DFT results

Task: estimate the HSE06 on r2SCAN geometries result for an O atom (bonded to 3 In and 1 Zn; 3.75 Å from the defect) at interstitial H (charge +1; as a hydroxyl; nearest metals In at 2.5 Å, In at 2.7 Å, In at 2.7 Å, Ga at 2.7 Å and Ga at 2.8 Å) in amorphous InGaZnO4 (remark: such values missed their lab check; a learned potential made the glass).
Answer: C_Q (e²qQ/h) of ¹⁷O -2.15 MHz

Q: What does r2SCAN give for an O atom (bonded to 3 In; 2.91 Å from the defect) at interstitial H (charge -1; as H on metal; nearest metals Zn at 1.8 Å, In at 1.9 Å, Zn at 3.0 Å, Zn at 3.1 Å and In at 3.2 Å) in amorphous mixed oxide of indium, gallium and zinc in the atomic proportions 4:2:3 (remark: such values missed their lab check; a learned potential made the glass; usually not the lowest form at this charge)?
A: The C_Q (e²qQ/h) of ¹⁷O is 3.79 MHz and the asymmetry parameter of the nuclear quadrupole interaction is 0.42.

Q: What does r2SCAN give for an O atom (bonded to 3 In and 1 Zn; 3.52 Å from the defect) at interstitial H (charge +1; as a hydroxyl; nearest metals Ga at 2.5 Å, In at 2.6 Å, In at 2.6 Å, Zn at 2.8 Å and In at 2.9 Å) in amorphous mixed oxide of indium, gallium and zinc in the atomic proportions 2:1:1 (remark: such values missed their lab check; a learned potential made the glass)?
A: The C_Q (e²qQ/h) of ¹⁷O is 3.10 MHz and the asymmetry parameter of the nuclear quadrupole interaction is 0.70.

Q: What does HSE06 on r2SCAN geometries give for an O atom (bonded to 1 In, 1 Ga and 2 Zn; 2.43 Å from the defect) at an O vacancy (charge +2; the missing O was bonded to 2 In and 2 Zn; nearest metals In at 2.0 Å, Zn at 2.4 Å, In at 2.5 Å, Zn at 3.2 Å and Zn at 3.3 Å) in amorphous mixed oxide of indium, gallium and zinc in the atomic proportions 1:1:2 (remark: such values missed their lab check; a learned potential made the glass; includes a lasting rearrangement of the glass)?
A: The C_Q (e²qQ/h) of ¹⁷O is -3.13 MHz.